{"formula": "VMo", "sg": "Pm-3m", "xc": "vdW-DF3-opt2", "bulk modulus [GPa]": 236}
{"formula": "GeSe₂", "sg": "Fdd2", "xc": "DFT-PBEsol", "bulk modulus [GPa]": 19}
{"formula": "YNi₂In", "sg": "R-3m", "xc": "MACE-MPA-0 (machine-learned potential)", "bulk modulus [GPa]": 63}
{"formula": "Rb2CaZn2Se4", "sg": "C2/m", "xc": "SevenNet-l3i5 (machine-learned potential)", "bulk modulus [GPa]": 23}